Simulation summary

NaGeP (R3m) / RPA@r2SCAN / formation energy per atom -0.37 eV/atom
Cd2SnSiP4 (I-4) / PET-OMat-S (machine-learned potential) / formation energy per atom -0.16 eV/atom
EuCu2Sn2 (C2/m) / PBEsol / formation energy per atom -0.42 eV/atom
NaAuTe (F-43m) / r2SCAN / formation energy per atom -0.47 eV/atom
RhCo3Al4 (P4/mmm) / PET-OMat-S (machine-learned potential) / formation energy per atom -0.72 eV/atom
Ga4AlP3Sb2 (R3m) / PET-MAD-S 1.6 (machine-learned potential) / formation energy per atom -0.38 eV/atom
Zr2N (I41/amd) / TM / formation energy per atom -1.34 eV/atom
WRu2Si (P4/mmm) / LDA / formation energy per atom -0.39 eV/atom
CsNO3 (cesium nitrate) (Pmmn) / SevenNet-l3i5 (machine-learned potential) / formation energy per atom -1.02 eV/atom [measured: CsNO3 (P31): formation enthalpy = -118.11 kcal/mol (298 K)]
CsK4F5 (C2/m) / PET-MAD-S 1.6+D3(BJ) (machine-learned potential) / formation energy per atom -2.98 eV/atom
BaPt3Cu2 (P6/mmm) / HSE06 / formation energy per atom -0.59 eV/atom
LuScO4 (Cm) / PBEsol / formation energy per atom -2.98 eV/atom
SnGeSi8C2 (Cm) / r2SCAN-L (remark: doubtful: it includes the strain energy of another functional's geometry) / formation energy per atom 0.39 eV/atom
Cd2AsBr (I-42d) / r2SCAN / formation energy per atom -0.54 eV/atom
Cs2TaOCl5 (I4mm) / LDA (remark: doubtful: it includes the strain energy of another functional's geometry) / formation energy per atom -2.10 eV/atom
LaGe5 (Immm) / HSE06 / formation energy per atom -0.28 eV/atom